Computed values

1. Zr2WAg [P4/mmm]: DFT (LDA) formation energy -0.04 eV per atom
2. Ta3IrNi3Si5 [R3m]: DFT-PBEsol formation energy -0.36 eV per atom
3. tetragonal Pb2CdS3 [I4/mmm, no. 139]: DFT-HSE06 (remark: doubtful: it includes the strain energy of another functional's geometry) formation energy -0.58 eV per atom
4. HfAgF6 [R-3]: RPA@r2SCAN formation energy -2.78 eV per atom